Computed values

LAK ΔSCF on r2SCAN geometries gives an O atom (bonded to 5 Ti at 2.08 to 2.33 Å; 0.1 Å from the defect's centre; in the electrode's outer plane) at an N vacancy (in the electrode's outer plane) in a stack of TiN(001)/m-ZrO2(010)/TiN(001) stack with 5.5 extra O atoms per nm² (remark: atoms' shifts narrowly missed their lab check; one small model of the interface; includes a wider rearrangement of the stack; atoms move off their sites; the shift's zero is unsure by a few tenths of an eV) an O 1s binding energy minus its mean over atoms 3 to 5.5 Å from the metal in monoclinic ZrO2(010) without the defect of 0.02 eV.
HSE06 on r2SCAN geometries predicts that an O atom (bonded to 2 In and 1 Ga; 3.46 Å from the defect) at an O vacancy (charge +2; the missing O was bonded to 2 In and 1 Ga; nearest metals Ga at 2.1 Å, In at 2.5 Å, In at 2.5 Å, Ga at 2.6 Å and Ga at 3.3 Å) in non-crystalline InGaZnO4 (remark: such values missed their lab check; a learned potential made the glass) has a ¹⁷O C_Q of 5.84 MHz.
r2SCAN + SOC + Boltzmann transport with a constant mean free path predicts that hexagonal K-Ni-In compound KNi2In9 [P6/mmm] (after r2SCAN structural relaxation) (remark: the same calculation in r2SCAN missed its lab check; a component's sign depends on the scattering that is assumed) has an ordinary R_H at 295 K (H ∥ a, low-field limit, negative if electron-like) of 1.32 ×10⁻¹⁰ m³/C, a R_H (ordinary, B → 0, B ∥ c, T = 295 K, negative if electron-like) of -0.906 ×10⁻¹⁰ m³/C and a directional mean of the ordinary Hall coefficient for ω_cτ ≪ 1 at 295 K (R_H < 0 for electrons) of 0.577 ×10⁻¹⁰ m³/C.
HSE06 predicts that an O vacancy with added 2 H near the interface of amorphous Al2O3 on bixbyite In2O3(001) (2.4 Å into the bixbyite In2O3 from interface 1) (remark: one site in one model; the passivant doesn't stay bonded at the defect; its depth differs with its charge) has a net magnetic moment (spin only) in charge state +4 of 0.00 Bohr magnetons.
rev-vdW-DF2 gives the band of the bend of SiH bonded to three C (10 modes per cell) at the reacting site before the step Si-H* + HfCl4 → Si-HfCl3* + HCl on 4H-SiC(0001) with 1 ML of H atop the surface Si atoms (cell covering 1.0 square nanometres) (remark: not checked against measurements) an integrated IR absorption intensity per cell, polarised along the surface normal of 0.0 km/mol.
r2SCAN+rVV10//rev-vdW-DF2 predicts that SiBr4 adsorbed on Si-terminated ZrSi2(021) (axes c < a < b) (remark: the same calculation in rev-vdW-DF2 missed its lab check) has an adsorption energy (negative values indicate binding) of -0.50 eV and a formation energy referenced to gas-phase HBr, SiH4 and H2 of -3.63 eV.
r2SCAN with HSE06 band edges gives a Mg-for-Sn substitution (Mg_Sn) in rutile SnO2 [P42/mnm] (chemical potentials referenced to the elemental phases) (remark: not checked against measurements) a ΔH_f (E_F = E_VBM + E_g/2) of 1.99 eV and a thermodynamically stable charge state at E_F = E_VBM + E_g/2 of -1 e.
ωB97M-V//ωB97X-D3(BJ) gives gaseous RhH(CO) (name: carbonylhydridorhodium) a multiplicity of the most stable spin state of 1.
r2SCAN gives Ag_i migration in orthorhombic TiSi2 (titanium silicide) [Fddd] (lattice parameters a < b < c) (remark: not checked against measurements) a migration barrier E_m (∥ [110]) of 0.57 eV, an activation energy for migration in three dimensions of 0.70 eV and a solution energy at the highest saddle point, relative to bulk Ag of 4.79 eV.
transition-state theory on optB88-vdW//r2SCAN+rVV10 gives HfCl4 adsorbed on NiAl(110) (clean surface) (supercell area 0.92 nm², p_gas = 10 Pa) (remark: not checked against measurements) a log10 θ_eq of the intact molecule at 250 °C, neglecting reactions of -0.2.
PBE0-D3(BJ) on r2SCAN+rVV10 geometries predicts that the reaction La-O + NH3 → La-NH2 + H-O of one molecule with one La-O bond in glassy LaAlO3 (for one 2.79 Å bond chosen for a low-energy transition state, attacked La bonded to 6 O, leaving O bonded to 4 La at 87°, 127° and 130° to that bond) (remark: a learned potential made the glass) has a calculated band gap at Γ of the host cell before the molecule is added of 6.04 eV and a calculated E_g(Γ) of the cell in the reactant complex of 6.07 eV.
HSE06 on r2SCAN geometries gives an O atom (bonded to 4 In; 3.05 Å from the defect) at interstitial H (charge -1; as a hydroxyl; nearest metals In at 2.6 Å, In at 2.6 Å, Zn at 2.7 Å, In at 2.7 Å and In at 2.9 Å) in amorphous oxide of In and Zn in the atomic ratio 1:1 (remark: such values missed their lab check; a learned potential made the glass; it may ionize in a larger cell; metals trap two of the electrons, and in HSE06 such forms are almost never as stable as charge +1; the sign means little, as η is near 1) a ¹⁷O C_Q of 2.00 MHz.
r2SCAN+rVV10//rev-vdW-DF2 gives formation of NiCl* and SiCl* from NiCl2* and Si* on Ni-terminated δ-Ni2Si(100), axes chosen so that b < a < c (remark: this method puts whole depositions too far uphill; the surface itself rearranges) a ΔE_r (each adsorbed species calculated separately) of 0.01 eV.
r2SCAN gives an O atom (bonded to 4 In; 3.85 Å from the defect) at interstitial H (charge -1; as a hydroxyl; nearest metals In at 2.4 Å, Zn at 2.6 Å, In at 2.8 Å, In at 2.8 Å and In at 3.1 Å) in amorphous multicomponent oxide with In, Ga and Zn cations in a mole ratio of 4:1:1 (remark: such values missed their lab check; a learned potential made the glass; metals trap two of the electrons, and in HSE06 such forms are almost never as stable as charge +1; includes a lasting rearrangement of the glass) a ¹⁷O C_Q of -2.90 MHz and a quadrupolar asymmetry of 0.33.
LAK predicts that a Ti vacancy in a stack of monoclinic HfO2(001) between Ti3AlC(001) electrodes (in the electrode's outer plane at interface 1, at a site bonded to 4 Al + 1 C + 1 O, 7.5×10¹³ per cm²) (remark: one site in one model; includes another atom's leaving its site; another form of the defect shifts it differently; only its sign was checked against measurements) has a shift of the metal/oxide barrier for electrons (positive toward higher effective work function) of 0.02 eV.
r2SCAN predicts that S substituting for Si at the coincidence interface of tetragonal MoSi2(110) with bcc Ta(110) (substituting on the most compressed Si site, one solute atom per 1.06 nm², matched at 3:7 surface cells, rotated by 24.7°, Ta strained by 1.4% and -3.1%) (remark: not checked against measurements; an idealized interface, with no sites tried inside the Ta) has an E_seg relative to a substitutional site in bulk MoSi2 (negative if bound) of -0.79 eV.